Computed values

Calculations on Ti6Fe5Rh in Cmmm with r2SCAN yield a 3d orbital population per Ti atom (occupied states) of 2.9, an occupied Ti 3d band center relative to the Fermi level of -2.24 eV, a 3d orbital population per Fe atom (occupied states) of 6.9, an occupied Fe 3d band center relative to the Fermi level of -1.92 eV, a 4d orbital population per Rh atom (occupied states) of 8.3 and an occupied Rh 4d band center relative to the Fermi level of -3.70 eV.
Calculations on TiNiPtAl in F-43m with r2SCAN yield a 3p orbital population per Al atom (occupied states) of 2.6 and an occupied Al 3p band center relative to the Fermi level of -4.07 eV.
With r2SCAN, we obtain for tetragonal RhPtGa4 in I4_1/amd a 4p orbital population per Ga atom (occupied states) of 1.9 and an occupied Ga 4p band center relative to the Fermi level of -3.91 eV.
With r2SCAN, we obtain for HoMn6Ge6 in P6/mmm a 4p orbital population per Ge atom (occupied states) of 2.9 and an occupied Ge 4p band center relative to the Fermi level of -3.54 eV.
Calculations on triclinic C10H12MoO2S4 in P-1 with r2SCAN+rVV10 yield a 4d orbital population per Mo atom (occupied states) of 5.0, a VBM-referenced center of mass of the occupied Mo 4d partial DOS of -2.79 eV, a 1s orbital population per H atom (occupied states) of 0.6, a VBM-referenced center of mass of the occupied H 1s partial DOS of -5.20 eV, a 2p orbital population per C atom (occupied states) of 2.7 and a VBM-referenced center of mass of the occupied C 2p partial DOS of -5.30 eV.
With r2SCAN, we obtain for orthorhombic Eu(OH)At in Pnma a 5d orbital population per Eu atom (occupied states) of 0.9, a VBM-referenced center of mass of the occupied Eu 5d partial DOS of -5.08 eV, a 4f orbital population per Eu atom (occupied states) of 7.0, a VBM-referenced center of mass of the occupied Eu 4f partial DOS of -0.13 eV, a 2p orbital population per O atom (occupied states) of 4.9 and a VBM-referenced center of mass of the occupied O 2p partial DOS of -6.20 eV.
With r2SCAN+rVV10, we obtain for triclinic C7H9ClN4O2 in P-1 a 2p orbital population per C atom (occupied states) of 2.7, a VBM-referenced center of mass of the occupied C 2p partial DOS of -5.31 eV, a 1s orbital population per H atom (occupied states) of 0.7, a VBM-referenced center of mass of the occupied H 1s partial DOS of -5.05 eV, a 2p orbital population per O atom (occupied states) of 4.4 and a VBM-referenced center of mass of the occupied O 2p partial DOS of -3.62 eV.
With r2SCAN, we obtain for hexagonal Ti6RuTe2 in P-62m a 5p orbital population per Te atom (occupied states) of 4.3 and an occupied Te 5p band center relative to the Fermi level of -5.30 eV.
With r2SCAN, we obtain for Tb2Rh3Ge5 in Ibam a 5d orbital population per Tb atom (occupied states) of 2.2, an occupied Tb 5d band center relative to the Fermi level of -2.81 eV, a 4d orbital population per Rh atom (occupied states) of 8.4, an occupied Rh 4d band center relative to the Fermi level of -3.09 eV, a 4s orbital population per Ge atom (occupied states) of 1.3 and an occupied Ge 4s band center relative to the Fermi level of -9.21 eV.
With r2SCAN+rVV10, we obtain for triclinic C13H6Br2ClN2O3Re in P-1 a 5d orbital population per Re atom (occupied states) of 5.7, a VBM-referenced center of mass of the occupied Re 5d partial DOS of -2.23 eV, a 2p orbital population per C atom (occupied states) of 2.5, a VBM-referenced center of mass of the occupied C 2p partial DOS of -5.51 eV, a 2p orbital population per O atom (occupied states) of 4.4 and a VBM-referenced center of mass of the occupied O 2p partial DOS of -5.71 eV.
Calculations on monoclinic (VO)2(SeO3)3 in P2_1/c with r2SCAN yield a 3d orbital population per V atom (occupied states) of 2.9, a VBM-referenced center of mass of the occupied V 3d partial DOS of -3.49 eV, a 4p orbital population per Se atom (occupied states) of 2.0, a VBM-referenced center of mass of the occupied Se 4p partial DOS of -4.73 eV, a 2p orbital population per O atom (occupied states) of 4.8 and a VBM-referenced center of mass of the occupied O 2p partial DOS of -2.68 eV.
With r2SCAN, we obtain for orthorhombic VCr3 in Immm a 3d orbital population per V atom (occupied states) of 3.9, an occupied V 3d band center relative to the Fermi level of -1.44 eV, a 3d orbital population per Cr atom (occupied states) of 5.1 and an occupied Cr 3d band center relative to the Fermi level of -1.83 eV.
With r2SCAN+rVV10, we obtain for triclinic C12H24Cl2CuN4O18Sr2 in P-1 a 3d orbital population per Cu atom (occupied states) of 9.2, a VBM-referenced center of mass of the occupied Cu 3d partial DOS of -2.28 eV, a 2p orbital population per C atom (occupied states) of 2.1, a VBM-referenced center of mass of the occupied C 2p partial DOS of -5.88 eV, a 2p orbital population per O atom (occupied states) of 4.9 and a VBM-referenced center of mass of the occupied O 2p partial DOS of -4.01 eV.
With r2SCAN+rVV10, we obtain for monoclinic CrV2Te6 in C2/m a 3d orbital population per Cr atom (occupied states) of 5.0, an occupied Cr 3d band center relative to the Fermi level of -1.80 eV, a 3d orbital population per V atom (occupied states) of 3.9, an occupied V 3d band center relative to the Fermi level of -1.74 eV, a 5s orbital population per Te atom (occupied states) of 1.9 and an occupied Te 5s band center relative to the Fermi level of -10.98 eV.
Calculations on tetragonal K2Ga2Sn in I4/mmm with r2SCAN yield a 5s orbital population per Sn atom (occupied states) of 1.5, an occupied Sn 5s band center relative to the Fermi level of -7.00 eV, a 5p orbital population per Sn atom (occupied states) of 3.0 and an occupied Sn 5p band center relative to the Fermi level of -2.28 eV.
With r2SCAN+U, we obtain for triclinic Fe17O18 in P-1 a 3d orbital population per Fe atom (occupied states) of 6.1, a VBM-referenced center of mass of the occupied Fe 3d partial DOS of -3.84 eV, a 2p orbital population per O atom (occupied states) of 5.3 and a VBM-referenced center of mass of the occupied O 2p partial DOS of -4.27 eV.
Calculations on C8H13I2NO in P21 with r2SCAN+rVV10 yield a 2p orbital population per C atom (occupied states) of 2.8, a VBM-referenced center of mass of the occupied C 2p partial DOS of -5.10 eV, a 1s orbital population per H atom (occupied states) of 0.7, a VBM-referenced center of mass of the occupied H 1s partial DOS of -5.69 eV, a 2p orbital population per O atom (occupied states) of 4.6 and a VBM-referenced center of mass of the occupied O 2p partial DOS of -3.42 eV.
Calculations on rhombohedral Cs2MgCdBr6 in R-3m with r2SCAN+rVV10 yield a 5p orbital population per Cs atom (occupied states) of 6.0, a VBM-referenced center of mass of the occupied Cs 5p partial DOS of -6.53 eV, a 4d orbital population per Cd atom (occupied states) of 10, a VBM-referenced center of mass of the occupied Cd 4d partial DOS of -7.21 eV, a 4p orbital population per Br atom (occupied states) of 5.7 and a VBM-referenced center of mass of the occupied Br 4p partial DOS of -1.24 eV.
With r2SCAN, we obtain for monoclinic Au2B2Se3S in C2 a 5d orbital population per Au atom (occupied states) of 9.7, a VBM-referenced center of mass of the occupied Au 5d partial DOS of -3.50 eV, a 2p orbital population per B atom (occupied states) of 2.3, a 4p orbital population per Se atom (occupied states) of 4.3, a VBM-referenced center of mass of the occupied Se 4p partial DOS of -4.04 eV and a 3p orbital population per S atom (occupied states) of 4.4.
With r2SCAN, we obtain for Ba8MgAu2 in C2/m a 5p orbital population per Ba atom (occupied states) of 6.0, an occupied Ba 5p band center relative to the Fermi level of -14.61 eV, a 5d orbital population per Au atom (occupied states) of 9.8 and an occupied Au 5d band center relative to the Fermi level of -4.61 eV.
Calculations on monoclinic CsMnInBr4 in P2_1/m with r2SCAN+U+rVV10 yield a 5p orbital population per Cs atom (occupied states) of 6.0, a VBM-referenced center of mass of the occupied Cs 5p partial DOS of -7.65 eV, a 3d orbital population per Mn atom (occupied states) of 5.2, a VBM-referenced center of mass of the occupied Mn 3d partial DOS of -3.59 eV, a 5s orbital population per In atom (occupied states) of 1.9 and a VBM-referenced center of mass of the occupied In 5s partial DOS of -2.40 eV.
With r2SCAN, we obtain for La5Co2Sn in I4/mcm a 5s orbital population per Sn atom (occupied states) of 1.4, an occupied Sn 5s band center relative to the Fermi level of -7.10 eV, a 5p orbital population per Sn atom (occupied states) of 3.0 and an occupied Sn 5p band center relative to the Fermi level of -1.70 eV.
Calculations on triclinic Cd3V4(PO4)6 in P-1 with r2SCAN+U yield a 4d orbital population per Cd atom (occupied states) of 9.9, a VBM-referenced center of mass of the occupied Cd 4d partial DOS of -7.32 eV, a 3d orbital population per V atom (occupied states) of 3.1, a VBM-referenced center of mass of the occupied V 3d partial DOS of -2.19 eV, a 3p orbital population per P atom (occupied states) of 1.0 and a VBM-referenced center of mass of the occupied P 3p partial DOS of -6.55 eV.
With r2SCAN+rVV10, we obtain for triclinic C16H14N2O2S in P-1 a 2p orbital population per N atom (occupied states) of 3.6, a VBM-referenced center of mass of the occupied N 2p partial DOS of -3.58 eV, a 3p orbital population per S atom (occupied states) of 3.9 and a VBM-referenced center of mass of the occupied S 3p partial DOS of -2.71 eV.